Task: estimate the PBEsol ΔSCF on r²SCAN geometries result for a nearest-neighbor V_O–V_Ti pair in tetragonal SrTiO3 (charge -2, on the O site with 2 Ti at 1.96 Å and 4 Sr at 2.67 to 2.85 Å, atom: Sr with 12 O at 2.64 to 3.15 Å, 3.1 Å from the defect) (remark: such values missed their lab check, which had only other elements).
Answer: Sr 3d binding energy shift with respect to the pristine bulk 0.14 eV